PBEsol (partly with r2SCAN force constants) + T-matrix and Boltzmann transport gives Se on C's site in C (Fd-3m) (charge +1, 1 unpaired electron, no free-carrier scattering, 1e20 defects/cm³) (remark: the same calculation in r2SCAN missed its lab check on dopants that give free carriers; leaves out scattering by the defect's spin or reorientation; from a small supercell, whose images affect the defect strongly) a lattice thermal conductivity at 300 K (with only the defect's mass change) of 592 W/(m K) and a lattice thermal conductivity at 300 K (with only the defect's force-constant change) of 450 W/(m K).
PBEsol (partly with r2SCAN force constants) + T-matrix and Boltzmann transport gives interstitial Pt in 4H-SiC (P63mc) (4H polytype, neutral, 1e20 defects/cm³) (remark: the same calculation in r2SCAN missed its lab check; from a small supercell, whose images affect the defect strongly) a lattice thermal conductivity at 300 K (perpendicular to c) of 91.3 W/(m K) and a lattice thermal conductivity at 300 K (along c) of 91.5 W/(m K).
r2SCAN + T-matrix and Boltzmann transport gives the Fe interstitial in aluminum antimonide (No. 216) (charge state +1, 3 unpaired electrons, free-carrier scattering neglected, defect concentration 1 × 10²⁰ cm⁻³) (remark: this method missed its lab check on dopants that give free carriers; the defect's scattering is probably a little low; leaves out scattering by the defect's spin or reorientation) a lattice thermal conductivity at 300 K (with only the defect's force-constant change, as if it had no mass) of 40.1 W/(m K).
PBEsol (partly with r2SCAN force constants) + T-matrix and Boltzmann transport predicts that a C substitutional on Te in sphalerite zinc telluride (1×10²⁰ cm⁻³ of defects in the -2 charge state, neglecting phonon-carrier scattering) (remark: the same calculation in r2SCAN missed its lab check on dopants that give free carriers) has a lattice thermal conductivity at 300 K (with only the defect's mass change) of 17.0 W/(m K).